C8H16B2CaN4 in Ccce, no. 68 by r2SCAN+rVV10 → E_exf (unrelaxed layer) 26.7 meV/Å^2, bulk interlayer spacing 5.14 Å, min. interlayer contact length 2.23 Å
C15H10KNO5 in P21 by r2SCAN+rVV10 → E_exf (unrelaxed layer) 45.9 meV/Å^2, bulk interlayer spacing 10.93 Å, min. interlayer contact length 2.14 Å
PdAlTe4 in C2/m, no. 12 by r2SCAN+rVV10 → E_exf (unrelaxed layer) 44.0 meV/Å^2, bulk interlayer spacing 5.50 Å, min. interlayer contact length 3.41 Å
C12H20N12Na2NiO18 in P-1, no. 2 by r2SCAN+rVV10 → E_exf (unrelaxed layer) 91.2 meV/Å^2, bulk interlayer spacing 5.20 Å, min. interlayer contact length 1.69 Å